[r2SCAN meta-GGA] hexagonal La2O3 in P-3m1, Sr on La's site next to Y on La's site, charge -1, atom: Sr with 7 O at 2.44 to 2.90 Å, part of the defect: net Bader charge on Sr in the ground state = 1.57 e
[PBEsol + harmonic transition-state theory on rescaled r²SCAN geometries and vibrations] Ta5N6 in P63/mcm, F migration by the interstitial mechanism, in the fastest direction, along [001] (remark: not checked against measurements; the real crystal is probably full of vacancies, unlike this ideal one; one saddle of the network is mostly a move of host atoms, with an assumed prefactor; most of the impurity would be trapped at vacancies, so a measured diffusivity would be lower): base-10 logarithm of the diffusivity D (m²/s) at 100 °C = -39.4, base-10 logarithm of the diffusivity D (m²/s) at 400 °C = -24.9, base-10 logarithm of the diffusivity D (m²/s) at 800 °C = -18.2, Arrhenius activation energy E_a of diffusion at 400 °C = 2.41 eV, log₁₀[D₀/(m² s⁻¹)] at 400 °C = -6.9
[LC-ωPBE-D3(BJ)/SMD//B3LYP-D4] HO2⁻ cleavage of the Si–N bond in Si(NHSiH3)2(NH2)–NH2 (Si3N4 cluster model) in aqueous solution, without O–O bond scission, with 3 extra explicit water molecules and 1 M etchant, via an associative route (remark: this method missed its lab check): ΔG of the reactant complex vs. separated reactants (25 °C) = 20.8 kJ/mol, ΔG_TS1 relative to the sum of the isolated reactants (Si–O bond making, T = 25 °C) = 37.9 kJ/mol, relative free energy ΔG of the adduct IM1 at 25 °C (separated reactants taken as zero) = 25.0 kJ/mol, Gibbs free energy of the second transition state (H transfer) relative to the separated reactants at 25 °C = 34.6 kJ/mol, ΔG(separated reactants → adduct Int2) at 25 °C = 14.5 kJ/mol, Int3 adduct free energy vs. free reactants (25 °C) = 18.9 kJ/mol
[HSE06 on r²SCAN geometries] GaAs (space group F-43m) doped with Sn to 1.4×10²¹ cm⁻³ (6.25% substitution of As), regularly spaced neutral dopants, constrained to the pristine r2SCAN cell, no SO coupling (remark: not checked against measurements): shift of the valence band maximum on doping, referenced to the host atomic cores = 0.365 eV, Bloch character retained by the valence band edge = 81 %, Sn contribution to the valence band maximum = 15 %, dopant-induced CB edge shift (host-core reference) = 0.161 eV, unfolded spectral weight of the conduction band minimum = 88 %, Sn-projected weight of the conduction-band edge = 1.4 %
[rev-vdW-DF2] a bilayer of GaSe-type GaInS2 (S-Ga-In-S from the bottom) on PtSe2 in AbC CaaC stacking, sites lettered from the bottom, anions in capitals, strained to a common lattice (remark: not checked against measurements; sensitive to the choice of valence shells): energy relative to AbC AbbA stacking = 87.39 meV per unit cell, interlayer spacing d (between the facing atomic planes) = 3.742 Å
[HSE06+D3(BJ)] Mo_Si near the a-SiO2/monolayer MoS2 interface, 4.2 Å into the amorphous SiO2 from interface 2, at a site bonded to 4 O, Fermi level at the VBM of monolayer MoS2, against bcc Mo and Si (remark: one site in one model; a hybrid's energy for a metal is a doubtful reference; not checked against measurements): E_f (q = +1) = 4.46 eV, E_f (q = 0) = 5.00 eV
[r2SCAN meta-GGA] amorphous indium gallium zinc oxide with an atomic ratio of In:Ga:Zn = 2:3:1, O atom (of a hydroxyl; neighbours Ga at 1.88 Å (which has 4 O), In at 2.15 Å (6 O); H at 0.975 Å; 0.98 Å from the defect) at interstitial H (charge +1; as a hydroxyl; nearest metals Ga at 2.4 Å, Ga at 2.6 Å, In at 2.7 Å, Ga at 2.8 Å and Ga at 3.0 Å) (remark: not checked against measurements; a learned potential made the glass; without the cell's charged background, about 0.2 eV higher per unit of positive charge; with the core hole its sign may differ): initial-state ΔBE(O 1s) vs. the O mean in the defect-free film = 1.07 eV, initial-state contribution to the O 1s binding energy shift, referenced to the same atom with no defect present = 1.05 eV
[r2SCAN meta-GGA] amorphous In-Ga-Zn oxide (In:Ga:Zn = 2:1:2), O atom (bonded to 3 In and 1 Ga; 3.98 Å from the defect) at an O vacancy (charge +2; the missing O was bonded to 1 In, 1 Ga and 1 Zn; nearest metals Ga at 1.9 Å, Zn at 2.0 Å, In at 2.6 Å, Ga at 3.3 Å and Ga at 3.3 Å) (remark: such values missed their lab check; a learned potential made the glass; includes a lasting rearrangement of the glass): ¹⁷O NMR quadrupolar coupling parameter C_Q = -2.66 MHz, EFG asymmetry parameter η = 0.68
[optB88-vdW on rev-vdW-DF2 geometries] clean Rh(111), ordered monolayer of the phosphonic acid C4H11O3P (R-PO(OH)2 → RPO3H* + ½ H2, R = butyl), 4.02 molecules per square nanometre, with 1 in the computational cell (remark: not checked against measurements): SAM formation energy per molecule vs the unfunctionalized surface and gas-phase precursor (negative if exothermic) = -2.00 eV
[rev-vdW-DF2] the reaction Hf(NH2)F4* → Hf(HF)(NH)F3* on Hf/N-terminated HfN(100) (remark: this method missed its lab check): activation energy (E_a) relative to the adsorbed reactant state = 2.46 eV
[r²SCAN+rVV10] bare β-Si3N4(0001), reaction AlMe2* → AlMe* + Me* (further dissociation; following AlMe3 → AlMe2* + Me*; the grafted Al is bonded to three N and one Si of the surface), in-plane supercell area of 1.50 nm² (remark: a ligand had already left the adsorbed group, unlike in the equation; the starting fragment isn't quite the equation's; charges from the smooth valence density): net Bader charge of the reacting Si at the TS = 2.89 e, net Bader charge of the reacting N at the TS = -2.26 e, net Bader charge of the reacting Al at the TS = 2.35 e, net Bader charge of the reacting C at the TS = -0.77 e
[r²SCAN with semicore states] amorphous gallium-zinc oxide (1:1 Ga:Zn), Zn atom (bonded to 4 O at 1.93 to 2.09 Å), quenched sample no. 7, free of defects (remark: such values missed their lab check; a learned potential made the glass): nuclear quadrupole coupling constant C_Q of ⁶⁷Zn = -15.4 MHz
[r2SCAN meta-GGA] substitutional C on the Si sublattice at the Σ5 (310)/[001] STGB in fluorite NiSi2, solute concentration at the boundary of 1 atom/0.92 nm² (remark: not checked against measurements): segregation energy from its most stable form, off the lattice sites beside an empty Si site, in bulk NiSi2 (negative if bound) (most stable site) = -2.12 eV
[DD-r²SCAN] monoclinic ZrO2 in P21/c, Se on O's site, on the O site with 3 Zr neighbours at a mean 2.09 Å, net spin 0 μB at charge 0 and 1 μB at charge -1: (-/0) CTL above the VBM = 5.48 eV, (-/0) CTL below the CBM = 0.53 eV
[ωB97M-V/SMD//B3LYP-D4] splitting of InCl2(H2O)-OIn(OH)2(H2O) (In2O3 model cluster) at the In–O bond by H2O2 (its O–O bond remaining unbroken) under aqueous conditions, microsolvated by 3 additional H2O, etchant at 1 M, associative route (new group binds the metal first), not the lowest identified (remark: this method missed its lab check; the metal has fewer neighbors than in many solids, so may react far more easily than its film; the metal may hold too few waters; ωB97M-V's barriers on metals are below measured ones; forms with a further bridge, which can be much lower, were left out): Gibbs free energy barrier at 25 °C (largest rise from the reactants or any preceding minimum) = 41.0 kJ/mol
[r²SCAN ΔSCF on HSE06 geometries] Al2O3 on GaN(0001), N atom (bonded to 3 Ga at 1.84 to 1.85 Å; 2.1 Å from the defect's centre; 6.2 Å into the GaN from the interface at the N face (000-1) of GaN) at a Ga vacancy (charge -3; 6.1 Å into the GaN from the interface at the Ga face (0001) of GaN) in a stack (remark: atoms' shifts narrowly missed their lab check; one small model of the interface; the glass has partly ordered): N 1s core-level shift (CLS) referenced to the same atom in the defect-free cell = -2.49 eV